Simulation summary

At the ωB97M-V//ωB97X-D3(BJ) level, the gas-phase dissociation RuCp(SiH3)(CO)2 → RuCp(SiH3)(CO) + CO (remark: not checked against measurements) shows a bond dissociation energy at 0 K of 1.80 eV.